Simulation summary

* cubic BaAu (Pm-3m): DFT-r2SCAN absorptive part of the interband relative permittivity at 0.5 eV 1.7, absorptive part of the interband relative permittivity at 0.75 eV 1.1, absorptive part of the interband relative permittivity at 1 eV 3.8, absorptive part of the interband relative permittivity at 1.25 eV 5.3, absorptive part of the interband relative permittivity at 1.5 eV 6.7, absorptive part of the interband relative permittivity at 2 eV 5.9
* orthorhombic ZrMo (Imma): DFT-r2SCAN absorptive part of the interband relative permittivity at 0.5 eV 85, absorptive part of the interband relative permittivity at 0.75 eV 49, absorptive part of the interband relative permittivity at 1 eV 33, absorptive part of the interband relative permittivity at 1.25 eV 28, absorptive part of the interband relative permittivity at 1.5 eV 24, absorptive part of the interband relative permittivity at 2 eV 25